Calculated properties

According to SevenNet-0 (machine-learned potential), monocalcium aluminate (CaAl2O4) (#11) (-1.6% biaxial strain in the (001) plane) has a lowest optical phonon at the zone centre (negative if imaginary) of 136.8 cm⁻¹.

According to DFT (r2SCAN), cesium indium bromide (CsIn4Br5) (#87) (on the lattice of CsIn4I5) has a lowest optical phonon at the zone centre (negative if imaginary) of -39.50 cm⁻¹, a mean electronic relative permittivity of 3.620 and a long-wavelength refractive index (mean over directions) of 1.903.

According to DFT (r2SCAN), ordered Sn0.5Ge0.25Si0.25 (#160) has a lowest optical phonon at the zone centre (negative if imaginary) of 36.11 cm⁻¹.

According to DFT (PBEsol), Hg4S3Se3Zn2 (#156) has a lowest optical phonon at the zone centre (negative if imaginary) of 17.58 cm⁻¹.

According to DFT (r2SCAN), Ba2AlTaO6 (Fm-3m) (+1% uniaxial strain along [001]) has a lowest optical phonon at the zone centre (negative if imaginary) of 138.1 cm⁻¹, a mean lattice thermal conductivity at 300 K of 8.113 W/(m K), a lattice thermal conductivity across the c axis at 300 K of 8.281 W/(m K), a lattice thermal conductivity along the c axis at 300 K of 7.776 W/(m K) and a mean lattice thermal conductivity at 300 K with a single isotope of each element of 8.143 W/(m K).

According to hybrid DFT (HSE06), SnNbAsO6 (P312) has a lowest optical phonon at the zone centre (negative if imaginary) of -209.7 cm⁻¹.

According to DFT (r2SCAN), the V-Ru-Pt compound VRuPt2 (#123) (on the lattice of VFePt2) has a lowest optical phonon at the zone centre (negative if imaginary) of 45.38 cm⁻¹.

At the PBEsol+D3 level, potassium lanthanum sulfide (KLaS2) (#166) shows a lowest optical phonon at the zone centre (negative if imaginary) of 99.56 cm⁻¹.